Calculated properties

We ran DFT (PBEsol) on N-site Cl (ClN) (site 2 of 7) in HfZr5TiN7 in Cm (on 1 of 21 sublattice sites) and found that its substitution energy E_sub is 2.7 eV.

When ordered Sc0.4In0.2Al0.4N in Imm2 is calculated with HSE06 hybrid DFT, the lattice parameter along the a axis is 3.057 angstrom, the cell length b is 4.419 angstrom and the cell parameter along the c axis is 15.34 angstrom.

We ran vdW-DF-C09 on Ge-site vanadium in Tl2GeSe3 in P-1 (on 1 of 6 sublattice sites) and found that its cell spin magnetic moment is 1 μ_B and its maximum atom-resolved spin moment is 0.968 μ_B.

When neutral interstitial N (N_i) in ordered Sc0.5In0.5N in C2/c (supercell size: 32 atoms, reference: pure elements) is calculated with DFT (PBEsol), the energy of formation is 3.4 eV.

We ran r²SCAN+D3(BJ) on a neutral S vacancy defect (VS) (site 1 of 4) in TiMo3S8 in Pmm2 (supercell of 24 atoms) and found that its mean outward relaxation of the nearest neighbours around the defect is 0.132 angstrom and its max. displacement of host atoms is 0.403 angstrom.

We ran EAM (force field) on TiAu9 in C2/m and found that its bulk elastic modulus is 157 GPa.

When Al-site Zn (ZnAl) in La2Ni4AlP3 in P-4m2 (on 1 of 4 sublattice sites) is calculated with DFT (PBEsol), the substitution energy E_sub is 0.5 eV.

When Br substituting for O in LaNiO3 in R-3c (1 in 24) is calculated with PBEsol+DMFT (remark: doubtful: the cells may differ in a second way, such as a distortion that only some of them made, so their differences needn't come from the stated change), the largest long-lived d-shell local moment in the paramagnetic state is 1.172 μ_B and the maximum instantaneous local moment of a d shell is 1.562 μ_B.

We ran PET-OMAD-S (machine-learned potential) on La5YBi2Te4 in C2 and found that its E_form is -1.3 eV/atom.

We ran r2SCAN meta-GGA on the (100) surface of Rb4IrO4 in I4/m (4.1 Å film) (remark: not the ground state) and found that its maximum atom-resolved spin moment is 1.331 μ_B.

When the (11-20) surface of CsHgBiF6 in P312 (9.4 Å thick film) is calculated with HSE12+SOC, the VBM depth below vacuum is 7.6 eV.

When SrLa2Mg3Pd6Hg3 in F222 is calculated with SevenNet-0 (machine-learned potential), the atomic volume is 22 Å3/atom.